Crystal  Symmetry  Case  Method  Remark  Result
O2 adsorbed on Ru/Si-terminated CsCl-type RuSi(110)  -  -  rev-vdW-DF2  this method missed its lab check  adsorption energy (negative if bound) -1.60 eV; formation energy (against H2O(g) and H2(g)) 3.25 eV
P substituting for Al at the Σ5 (310)[001] symmetric tilt grain boundary in CsCl-type RuAl  -  1.18 solute atoms per nm²  r²SCAN  -  shortest P-Ru distance 2.29 Å; shortest P-Al distance 2.81 Å; Bader charge of the P solute -0.30 e; expansion normal to the boundary, relative to the clean one -0.03 Å
InGaZnO4 (amorphous, quench rate = 270 K/ps)  -  O atom (bonded to 2 In and 1 Zn at 1.90 to 2.10 Å), quenched structure 5, no defects  r²SCAN with semicore states  such values missed their lab check; a learned potential made the glass; the sign means little, as η is near 1  quadrupole coupling C_Q of ¹⁷O 5.67 MHz
OH-terminated α-quartz SiO2(0001) with 9.7 geminal OH groups per nm²  -  ordered monolayer of the silanetriol C6H8O3Si (O-H* + R-Si(OH)3 → O-Si(OH)2R* + H2O, R = phenyl), 3.25 × 10¹⁴ molecules/cm², 2 per cell  rev-vdW-DF2  not checked against measurements; the silanes aren't cross-linked  reaction energy per molecule (from the uncoated surface and the gas, negative if favourable) -0.64 eV; reaction energy per area (from the uncoated surface and the gas, negative if favourable) -2.1 eV/nm²
gas-phase dissociative ionization e⁻ + MoO2(OEt) → MoO2⁺ + OEt + 2 e⁻  -  -  PBE0-D3(BJ)//ωB97X-D3(BJ)  not checked against measurements; a structure keeps a stray imaginary mode  thermochemical threshold energy at 0 K 12.99 eV
3C-SiC  F-43m  interstitial Al, charge +3, no free-carrier scattering, 1e20 defects/cm³  PBEsol (partly with r²SCAN force constants) + T-matrix and Boltzmann transport  the same calculation in r2SCAN missed its lab check on dopants that give free carriers; the defect's scattering is probably a little low  mean phonon-defect scattering rate from the force-constant change alone (2 THz) 0.082 ns⁻¹; mean phonon-defect scattering rate from the force-constant change alone (3 THz) 0.50 ns⁻¹; mean phonon-defect scattering rate from the force-constant change alone (4 THz) 1.9 ns⁻¹; mean phonon-defect scattering rate from the force-constant change alone (6 THz) 13 ns⁻¹; mean phonon-defect scattering rate from the force-constant change alone (8 THz) 98 ns⁻¹; mean phonon-defect scattering rate from the force-constant change alone (12 THz) 200 ns⁻¹
Ga-Zn-O in the amorphous phase (Ga:Zn at. ratio 1:2)  -  Zn atom (neighbours O at 1.84, 1.87 and 2.07 Å; nearest metal Zn at 2.81 Å; 2.16 Å from the defect) at an O vacancy (charge +1; the missing O was bonded to 1 Ga and 3 Zn; nearest metals Ga at 2.0 Å, Zn at 2.2 Å, Zn at 2.3 Å, Zn at 2.7 Å and Zn at 3.3 Å)  HSE06 on r²SCAN geometries  not checked against measurements; a learned potential made the glass; the isotropic part lacks core polarization; this form is never the stable one in HSE06  isotropic ⁶⁷Zn hyperfine coupling 4.9 MHz; principal ⁶⁷Zn hyperfine value (smallest in size) 1.7 MHz; principal ⁶⁷Zn hyperfine value (middle in size) 4.4 MHz; principal ⁶⁷Zn hyperfine value (largest in size) 8.7 MHz
amorphous mixed oxide of indium, gallium and zinc in the atomic proportions 3:2:1  -  O atom (bonded to 1 In and 2 Ga at 1.88 to 2.11 Å), quenched structure 2, no defects  LAK on r²SCAN geometries  such values missed their lab check; a learned potential made the glass  quadrupole coupling C_Q of ¹⁷O 4.04 MHz
gas-phase reaction PtBr2 → PtBr + Br  -  -  a collision-limit estimate on r²SCAN-D4//PBE0-D3(BJ)  not checked against measurements; spin-orbit coupling is treated only roughly; the program warned about an electronic state  log10 of an upper bound on the high-pressure rate constant in s⁻¹ (200 °C) -19.2; log10 of an upper bound on the high-pressure rate constant in s⁻¹ (300 °C) -12.9; log10 of an upper bound on the high-pressure rate constant in s⁻¹ (400 °C) -8.4
electron-induced heterolysis Co(OAc)2 → Co(OAc)⁺ + OAc⁻ in the gas phase  -  -  B2GP-PLYP-D3(BJ)//ωB97X-D3(BJ)  not checked against measurements  thermochemical threshold energy at 0 K 8.96 eV
CHCHCHCC/δ-Ni2Si(100) (Ni-terminated, axes b < a < c)  -  -  rev-vdW-DF2  this method missed its lab check  formation energy (against CH4(g) and H2(g)) 6.67 eV
Ga-Zn-O in the amorphous phase (Ga:Zn at. ratio 2:1)  -  O atom (bonded to 3 Ga; 3.45 Å from the defect) at interstitial H (charge -1; as a hydroxyl; nearest metals Ga at 2.4 Å, Zn at 2.4 Å, Ga at 2.7 Å, Ga at 2.9 Å and Ga at 2.9 Å)  LAK on r²SCAN geometries  such values missed their lab check; a learned potential made the glass; metals trap two of the electrons, and in HSE06 such forms are almost never as stable as charge +1; includes a lasting rearrangement of the glass  quadrupole coupling C_Q of ¹⁷O 5.11 MHz